Computed values

harmonic transition-state theory on rev-vdW-DF2 run on CH3NH2(a) → CH2NH2(a) + H(a) on the Al-terminated (001) face of θ-CuAl2 (remark: this method missed its lab check on barriers) finished: lg(k_fwd/s⁻¹) at 200 °C = -2.5, lg(k_fwd/s⁻¹) at 300 °C = 0.1, lg(k_fwd/s⁻¹) at 400 °C = 1.9, log10 of the reverse reaction rate per site in s⁻¹ at unit coverages and 300 °C = 2.2, log10 of the reactive uptake coefficient per gas-surface collision at T = 300 °C = -7.3
harmonic transition-state theory on r2SCAN+rVV10//rev-vdW-DF2 run on the reaction Rh(cyclo[CH2CH2CHCHCH2CHCHCH])(acac)* → Rh(acac)* + cyclo[CH2CH2CHCHCH2CHCHCH]* on Rh(211), acac: acetylacetonate (remark: the same calculation in rev-vdW-DF2 missed its lab check on barriers; the slab's lower magnetic state isn't used) finished: lg(k_fwd/s⁻¹) at 200 °C = 7.2, lg(k_fwd/s⁻¹) at 300 °C = 8.2, lg(k_fwd/s⁻¹) at 400 °C = 8.8, log10 of the reverse reaction rate per site in s⁻¹ at unit coverages and 300 °C = 6.5
harmonic transition-state theory on r2SCAN+rVV10//rev-vdW-DF2 run on the reaction COH* → OH* + C* on N-terminated ε-TaN(10-11) (remark: the same calculation in rev-vdW-DF2 missed its lab check on barriers) finished: lg(k_fwd/s⁻¹) at 200 °C = 4.9, lg(k_fwd/s⁻¹) at 300 °C = 6.3, lg(k_fwd/s⁻¹) at 400 °C = 7.3, log10 of the reverse reaction rate per site in s⁻¹ at unit coverages and 300 °C = -6.3
harmonic transition-state theory on RPBE//rev-vdW-DF2 run on the reaction CH3CH2CHC* → CH3CHCHC* + H* on Al/Sc-terminated Al3Sc(111) finished: lg(k_fwd/s⁻¹) at 200 °C = 4.7, lg(k_fwd/s⁻¹) at 300 °C = 6.1, lg(k_fwd/s⁻¹) at 400 °C = 7.0, log10 of the reverse reaction rate per site in s⁻¹ at unit coverages and 300 °C = 8.8
harmonic transition-state theory on r2SCAN+rVV10//rev-vdW-DF2 run on *Mo(OH)Cl4 + *H → *MoCl4 + *H2O on Mo(110) (remark: the same calculation in rev-vdW-DF2 missed its lab check on barriers; only an estimate, as no saddle converged) finished: log10 of the forward rate constant in s⁻¹ at 200 °C, per site at unit coverages = 5.2, log10 of the forward rate constant in s⁻¹ at 300 °C, per site at unit coverages = 6.9, log10 of the forward rate constant in s⁻¹ at 400 °C, per site at unit coverages = 8.0, log10 of the reverse reaction rate per site in s⁻¹ at unit coverages and 300 °C = 10.2
harmonic transition-state theory on r2SCAN+rVV10//rev-vdW-DF2 run on the reaction Ru(cyclo[C(C(CH3)2)CHCHC(CH3)CHCH])* → Ru* + cyclo[C(C(CH3)2)CHCHC(CH3)CHCH]* on Ru(0001) (remark: the same calculation in rev-vdW-DF2 missed its lab check on barriers; the barrier may be too low, as DFT didn't follow the whole path) finished: lg(k_fwd/s⁻¹) at 200 °C = 7.2, lg(k_fwd/s⁻¹) at 300 °C = 8.0, lg(k_fwd/s⁻¹) at 400 °C = 8.5, log10 of the reverse reaction rate per site in s⁻¹ at unit coverages and 300 °C = 4.6
harmonic transition-state theory on r2SCAN+rVV10//rev-vdW-DF2 run on the reaction SiI* + H* → HI* + Si* on Ru/Si-terminated CsCl-type RuSi(110) (remark: the same calculation in rev-vdW-DF2 missed its lab check on barriers) finished: log10 of the forward rate constant in s⁻¹ at 200 °C, per site at unit coverages = -2.8, log10 of the forward rate constant in s⁻¹ at 300 °C, per site at unit coverages = 0.0, log10 of the forward rate constant in s⁻¹ at 400 °C, per site at unit coverages = 2.0, log10 of the reverse reaction rate per site in s⁻¹ at unit coverages and 300 °C = 11.0
harmonic transition-state theory on RPBE//rev-vdW-DF2 run on elementary step Al(CH3CH(CH2)CH3)(CH2CHCH2)* ⟶ Al(CH2CHCH2)* + CH3CH(CH2)CH3* on Al/Rh-terminated RhAl(110) finished: lg(k_fwd/s⁻¹) at 200 °C = 3.1, lg(k_fwd/s⁻¹) at 300 °C = 4.8, lg(k_fwd/s⁻¹) at 400 °C = 6.0, log10 of the reverse reaction rate per site in s⁻¹ at unit coverages and 300 °C = 7.3